Relaxed structures from a DFT study of Ga on As's site near the interface of Al2O3 on cation-terminated In0.5Ga0.5As(001)

They can include metastable forms and reference structures, such as a clean host or a free molecule. Learned potentials proposed many of the starting structures, and made any amorphous part.

A periodic cell (Al116As95Ga57H4In56O196, charge +1, net moment 1 μB), relaxed in HSE06:
524
Lattice="11.849 11.7451 0 -11.849 11.7451 0 0.4268 0.5867 31.418" pbc="T T T"
In -5.332 5.641 0.018
In -5.326 17.385 0.019
Ga -2.757 3.139 0.08
O -3.995 10.582 0.122
O 7.871 10.588 0.12
In -11.35 11.861 0.062
In 0.495 11.863 0.059
Ga -2.755 14.888 0.084
Ga 2.67 3.321 0.229
Ga 2.666 15.079 0.218
In -0.42 6.619 0.267
In -0.413 18.372 0.271
In -5.708 11.811 0.453
In 6.152 11.809 0.453
Ga -8.918 9.184 0.844
Ga 2.931 9.182 0.84
Ga -2.884 9.276 0.827
Ga 8.977 9.279 0.829
As 4.402 4.756 1.518
As 4.392 16.512 1.515
As -1.585 4.726 1.653
As -4.315 7.468 1.748
As -4.199 13.559 1.658
As 7.659 13.56 1.661
As -1.576 16.472 1.65
As -4.298 19.21 1.746
As 1.557 7.484 1.819
As -10.151 13.423 1.825
As 1.696 13.435 1.808
As 1.552 19.248 1.842
As -1.303 10.787 1.861
As 10.557 10.788 1.87
As -7.414 10.65 2.017
As 4.444 10.644 2.005
In 0.064 3.238 3.098
In -5.909 15.028 3.075
In 0.062 14.979 3.104
In 5.933 15.029 3.057
Ga -2.949 6.088 3.241
Ga 3.125 6.106 3.182
Ga -2.819 12.12 3.219
Ga 9.042 12.119 3.225
Ga -2.932 17.834 3.244
Ga 3.113 17.852 3.192
In -5.838 8.977 3.273
In 6.028 8.978 3.261
In 0.091 9.137 3.287
In 0.098 20.905 3.327
Ga -8.828 12.12 3.409
Ga 3.027 12.129 3.374
As 1.705 4.648 4.621
As 7.656 10.549 4.624
As -4.209 10.551 4.624
As 1.699 16.39 4.626
As -1.513 1.867 4.711
As -4.328 4.646 4.681
As -7.507 7.628 4.732
As -1.541 7.605 4.661
As 4.368 7.619 4.719
As -7.374 13.575 4.733
As -1.525 13.604 4.702
As 4.482 13.571 4.71
As -4.3 16.381 4.684
As -1.522 19.343 4.676
As -10.158 10.6 4.833
As 1.694 10.587 4.75
In 0.121 6.162 6.072
In 6.023 6.168 6.14
Ga -2.881 9.094 6.131
Ga 8.989 9.096 6.133
In -5.798 12.012 6.127
In 6.059 12.015 6.11
In 0.055 12.079 6.137
In 0.117 17.885 6.108
In 0.058 0.386 6.208
Ga -2.933 3.235 6.165
Ga 3.068 3.274 6.172
In -5.875 6.153 6.15
Ga -8.812 9.107 6.247
Ga 3.065 9.151 6.17
Ga -2.906 14.986 6.19
Ga 3.051 14.98 6.157
As 4.426 4.726 7.638
As -1.538 4.751 7.57
As 7.617 7.64 7.613
As -4.282 7.65 7.603
As 1.664 7.684 7.551
As -7.419 10.599 7.646
As -1.53 10.58 7.599
As 4.453 10.588 7.624
As 10.34 10.575 7.621
As -4.251 13.485 7.648
As 1.681 13.508 7.619
As 7.606 13.482 7.644
As -1.498 16.45 7.614
As 4.399 16.439 7.639
As 1.663 19.351 7.649
As 1.702 1.858 7.725
Ga -2.923 6.168 9.048
Ga 3.022 6.267 8.998
In 0.082 9.126 9.044
In -0.083 3.256 9.112
In -5.862 9.098 9.112
In 6.029 9.105 9.087
Ga -8.783 12.046 9.138
Ga -2.872 12.024 9.105
Ga 3.056 12.043 9.075
Ga 8.964 12.001 9.101
In -5.847 14.971 9.107
In 0.079 14.966 9.092
In 5.994 14.959 9.087
Ga -2.859 17.914 9.079
Ga 3.04 17.892 9.106
In 0.063 20.835 9.093
Ga 1.953 4.623 10.466
As -4.248 4.699 10.545
As -1.529 7.631 10.496
As 4.448 7.598 10.541
As 1.664 10.57 10.53
As -4.223 16.445 10.55
As -4.228 10.532 10.567
As 7.615 10.542 10.586
As -10.187 10.558 10.555
As -7.408 13.492 10.605
As -1.496 13.482 10.574
As 4.407 13.5 10.566
As 10.324 13.452 10.618
As 1.658 16.45 10.566
As 4.418 19.337 10.575
As -1.502 19.353 10.579
Ga 3.029 9.057 11.922
Ga 8.961 9.04 12.043
Ga -2.895 9.054 12.045
In -5.774 12.036 12.044
In 6.027 12.044 12.019
Ga -2.853 14.985 12.018
Ga 3.026 14.982 12.003
Ga 8.934 14.957 12.01
Ga 3.006 20.794 11.988
Ga 3.026 3.164 12.106
In 6.043 6.14 12.061
In -5.816 6.151 12.069
In 0.093 12.014 12.058
In 11.95 11.99 12.094
In 0.093 17.903 12.083
In -0.142 6.25 12.182
As -7.436 10.505 13.37
As 4.387 10.502 13.362
As 4.462 4.629 13.513
As 1.713 7.564 13.47
As -1.509 10.485 13.488
As 10.313 10.492 13.508
As -4.197 13.546 13.497
As 7.598 13.541 13.502
As 1.654 13.562 13.486
As -1.482 16.403 13.545
As 4.413 16.41 13.489
As 1.668 1.75 13.559
As -1.519 4.573 13.575
As -4.19 7.57 13.574
As -4.204 19.322 13.576
As 1.666 19.392 13.56
Ga -8.75 11.97 14.818
Ga 3.07 12.016 14.762
In -5.848 9.133 14.894
In 5.992 9.139 14.884
Ga -2.841 12.027 14.905
Ga 8.983 12.035 14.906
Ga 3.091 6.074 14.955
In -0.024 8.963 15.024
In -5.831 14.927 15.033
In 5.954 14.944 15.007
Ga 3.054 17.867 14.95
In 0.111 3.192 15.13
Ga -2.841 6.066 15.097
In 0.09 14.978 15.092
Ga -2.82 17.815 15.079
In -0.038 20.745 15.065
As 1.6 10.679 16.202
As -10.251 10.682 16.251
As -4.39 10.763 16.309
As 7.443 10.765 16.314
As 4.51 13.215 16.341
As 4.509 7.566 16.373
As -7.31 13.216 16.354
As 4.515 19.309 16.381
As 1.772 4.698 16.507
As -1.465 13.347 16.485
As 10.37 13.335 16.503
As -4.181 16.29 16.55
As 7.631 16.278 16.535
As 1.764 16.45 16.499
As -1.438 7.434 16.672
As -1.454 19.194 16.683
Ga 2.908 9.048 17.416
Ga 2.911 20.782 17.431
Ga -3.078 9.111 17.493
Ga 8.759 9.113 17.501
Ga 3.078 14.654 17.644
Ga -8.76 14.642 17.651
In -5.429 6.448 17.808
In -5.427 18.19 17.804
In -11.425 12.242 18.031
In 0.417 12.244 18.011
Ga -2.959 14.559 18.024
Ga 8.874 14.564 18.02
O 1.538 8.002 18.163
O 1.543 19.735 18.175
In 0.514 6.191 18.325
In -5.743 12.136 18.305
In 6.096 12.139 18.296
In 0.495 17.936 18.315
O -4.447 8.157 18.389
O 7.379 8.165 18.39
O 1.631 2.123 18.595
O 1.628 13.863 18.589
O -3.984 13.235 18.937
O 7.855 13.238 18.935
H -2.212 3.723 19.028
O -7.497 15.078 18.957
O 4.349 15.079 18.951
H -2.18 15.442 19.038
O -8.996 10.007 19.101
O 2.844 10.021 19.085
O -3.069 10.157 19.112
O 8.771 10.158 19.121
O 3.388 6.018 19.521
O 3.398 17.767 19.519
Al 1.384 8.991 19.596
O -7.483 12.447 19.609
O 4.363 12.45 19.601
Al 1.383 20.727 19.603
O -6.081 10.263 19.67
O 5.756 10.263 19.674
O 0.747 4.624 19.77
Al 4.596 4.837 19.803
Al -4.594 9.294 19.757
O -0.308 9.345 19.849
Al 7.243 9.298 19.762
O 0.747 16.369 19.765
Al 4.599 16.581 19.799
O -5.767 17.58 19.789
O 6.089 17.574 19.79
O -0.181 11.772 19.931
O 11.666 11.772 19.945
O -0.31 21.09 19.85
Al 1.181 2.959 20.084
Al -1.63 10.639 20.13
Al 10.216 10.639 20.134
Al 4.068 10.793 20.148
Al 1.18 14.703 20.078
Al -7.774 10.788 20.153
O -0.031 6.957 20.464
O -0.034 18.703 20.466
Al -7.439 13.993 20.59
Al 4.407 13.994 20.586
O -0.353 2.503 20.825
Al -3.803 13.224 20.76
Al 8.042 13.222 20.76
O -0.351 14.247 20.825
O 2.302 8.322 20.949
O -5.54 13.955 20.904
O 6.306 13.955 20.904
Al 3.127 6.812 21.004
Al 3.13 18.556 21.003
O 2.299 20.062 20.958
O 2.633 2.935 21.097
O -2.243 12.232 21.115
O 9.601 12.233 21.118
O 2.632 14.679 21.091
O -4.622 8.207 21.19
O 7.224 8.209 21.193
Al 0.49 17.26 21.249
Al 0.487 5.514 21.254
Al -0.806 8.34 21.337
Al -0.807 20.086 21.34
Al -5.617 6.71 21.359
Al 6.229 6.712 21.36
O -2.228 9.527 21.398
O -7.062 15.768 21.385
O 4.785 15.768 21.382
O -2.228 21.274 21.404
O -3.244 14.843 21.501
O 8.602 14.842 21.501
Al -0.392 12.588 21.626
Al 11.454 12.591 21.633
O -8.621 10.623 21.8
O 3.222 10.624 21.793
Al -1.52 3.284 21.947
O -4.466 11.937 21.93
O 7.379 11.935 21.93
Al -1.517 15.03 21.947
Al -5.103 15.433 21.914
Al 6.745 15.433 21.915
O 2.151 5.663 21.995
O 4.584 6.928 21.984
O 2.153 17.405 21.991
O 4.587 18.673 21.984
O -0.859 4.909 22.237
O -7.504 12.94 22.179
O 4.342 12.938 22.174
O -0.854 16.654 22.235
Al 3.101 4.085 22.443
O -10.567 12.671 22.386
O 1.282 12.671 22.384
Al 3.101 15.829 22.439
O -4.882 17.184 22.352
O 6.965 17.183 22.355
O -1.916 7.389 22.467
Al -3.318 8.549 22.489
O 0.376 9.044 22.523
Al 2.191 9.252 22.466
O -1.918 19.134 22.468
Al -3.32 20.294 22.492
O 0.375 20.789 22.526
Al 2.192 20.997 22.471
Al -5.825 12.838 22.62
Al 6.02 12.837 22.62
Al -2.83 11.495 22.807
Al 9.016 11.494 22.808
Al -8.943 12.11 22.82
Al 2.904 12.109 22.819
O -0.946 11.432 23.009
O 10.901 11.433 23.014
O -0.806 2.318 23.252
O -0.805 14.066 23.255
O -5.283 14.44 23.36
O 6.562 14.439 23.36
Al -1.537 6.033 23.494
Al -1.532 17.777 23.491
O 1.638 3.749 23.61
O 2.918 8.102 23.626
O 1.64 15.492 23.608
O 2.921 19.847 23.629
O 4.189 4.761 23.697
O -3.26 9.96 23.655
O 8.585 9.96 23.658
O 4.19 16.505 23.695
Al 1.072 2.062 23.788
Al 3.839 6.564 23.803
O -4.212 7.69 23.828
Al -0.006 10.221 23.808
Al 1.07 13.807 23.787
Al 3.843 18.309 23.801
O -4.215 19.433 23.829
Al -0.007 21.966 23.81
Al -4.539 5.99 24.042
O -2.965 12.904 23.957
O 8.881 12.904 23.956
Al -4.528 17.731 24.037
O 1.827 10.33 24.056
O 1.827 22.074 24.059
O -2.867 5.182 24.244
O -2.861 16.924 24.24
O -0.063 6.361 24.44
O -5.635 12.21 24.384
O 6.211 12.209 24.385
O -9.02 13.033 24.359
O 2.829 13.03 24.358
O -0.062 18.107 24.441
Al -4.47 13.52 24.599
Al 7.376 13.519 24.599
Al 1.216 5.111 24.727
O 5.303 6.813 24.742
Al 1.219 16.856 24.724
O 5.312 18.56 24.735
Al -1.505 13.437 24.913
Al 10.343 13.435 24.913
Al -3.64 8.945 25.088
Al 8.207 8.943 25.091
Al 2.434 8.979 25.086
Al 2.435 20.723 25.088
O 0.272 1.465 25.235
O 2.661 5.944 25.249
O -0.791 9.562 25.233
O 0.272 13.209 25.235
Al -6.781 16.425 25.245
Al 5.067 16.414 25.243
O -5.018 16.54 25.243
O 6.828 16.537 25.244
O 2.664 17.689 25.247
O -0.791 21.306 25.235
O -5.462 9.555 25.396
O 6.386 9.553 25.399
O -2.342 7.571 25.546
O -2.344 19.315 25.547
Al -3.285 4.15 25.717
Al -0.415 7.775 25.7
Al -3.283 15.895 25.717
Al -0.414 19.52 25.701
O -1.581 3.369 25.791
O -1.581 15.114 25.791
Al -6.421 8.167 25.89
Al 5.426 8.166 25.895
Al -5.734 11.236 25.866
Al 6.115 11.235 25.867
Al -8.124 13.227 25.882
Al 3.724 13.223 25.882
O -7.202 14.797 25.967
O 4.646 14.791 25.967
O -3.98 14.271 26.057
O 7.869 14.27 26.056
O 1.277 8.319 26.205
O 3.757 8.768 26.207
O 1.279 20.063 26.206
O 3.76 20.51 26.208
O 1.062 4.318 26.311
O -2.067 12.256 26.29
O 9.782 12.256 26.289
O 1.062 16.063 26.308
O -7.234 11.833 26.545
O 4.615 11.831 26.547
O -3.222 9.708 26.681
O 8.627 9.707 26.683
Al -1.53 10.515 26.691
Al 10.319 10.515 26.691
Al 0.77 1.062 26.839
Al 0.769 12.807 26.84
O 4.556 5.377 26.909
O 4.556 17.121 26.904
Al 2.645 5.119 27.016
Al 2.645 16.864 27.013
Al -0.399 3.677 27.093
O -0.684 6.58 27.051
Al -2.446 6.664 27.051
O -5.253 7.484 27.083
O 6.597 7.483 27.086
O 0.277 11.189 27.057
O -9.426 13.248 27.12
O 2.423 13.245 27.121
Al -0.399 15.422 27.091
O -0.683 18.328 27.053
Al -2.446 18.409 27.053
O 0.279 22.935 27.058
O -4.868 12.064 27.218
O 6.982 12.064 27.218
O -3.109 5.06 27.254
O -3.106 16.805 27.254
Al -3.359 13.043 27.377
Al 8.491 13.045 27.377
Al 2.63 8.109 27.588
Al 2.631 19.852 27.589
Al -6.974 15.43 27.732
Al 4.874 15.43 27.733
O -0.266 2.081 27.876
O -0.267 13.827 27.875
O 1.948 6.468 27.979
Al -4.188 8.85 28.023
Al 7.662 8.85 28.025
O 1.948 18.211 27.978
Al 5.62 6.348 28.128
Al 5.619 18.094 28.125
O 3.124 3.827 28.207
O -0.997 9.469 28.206
O 3.124 15.571 28.203
O -0.995 21.213 28.206
Al 0.289 6.219 28.443
O 4.193 7.58 28.399
O -5.753 9.717 28.447
O 6.098 9.716 28.448
Al -6.411 12.142 28.351
Al 5.441 12.143 28.353
Al 0.29 17.965 28.445
O 4.192 19.324 28.403
O -2.959 7.479 28.46
O -6.916 13.864 28.473
O 4.934 13.865 28.475
O -3.055 14.435 28.531
O 8.784 14.436 28.531
O -5.567 16.379 28.475
O 6.278 16.382 28.476
O -2.958 19.223 28.463
Al 0.395 10.427 28.608
Al 0.397 22.169 28.608
O -0.074 4.509 28.686
O 1.99 9.543 28.676
Al -3.828 15.984 28.719
Al 8.017 15.986 28.719
O -0.077 16.255 28.682
O 1.992 21.286 28.677
O -2.595 12.082 28.844
O 9.26 12.083 28.841
Al -8.745 13.719 28.751
Al 3.104 13.719 28.751
O -8.111 11.921 29.138
O 3.74 11.923 29.14
Al 10.614 13.143 29.235
Al -1.245 13.15 29.232
Al -1.832 8.489 29.448
Al -6.629 8.577 29.423
Al 5.22 8.577 29.422
Al -1.829 20.234 29.448
O -3.377 9.523 29.5
O 8.475 9.523 29.502
O -0.379 7.202 29.676
Al -8.794 10.49 29.748
Al 3.054 10.491 29.747
O -0.062 11.778 29.718
O -0.376 18.948 29.679
O -0.058 23.519 29.721
O -5.654 7.121 29.752
O 6.191 7.119 29.755
Al -3.774 11.171 29.773
Al 8.083 11.172 29.772
O -5.323 12.05 29.834
O 6.533 12.049 29.834
O 1.743 2.144 29.918
O 1.743 13.893 29.916
Al 0.653 3.544 30.016
Al 0.651 15.291 30.013
O -3.532 4.762 30.443
O -3.529 16.506 30.442
O -0.947 2.687 30.56
O -7.646 9.395 30.577
O 4.201 9.395 30.573
O -0.949 14.435 30.561
H -7.696 15.013 30.688
H 4.155 15.033 30.679
O 1.496 4.651 31.073
O 1.493 16.409 31.059
O -1.396 8.799 31.179
O -9.681 10.793 31.234
O 2.166 10.794 31.233
O -1.385 20.554 31.176
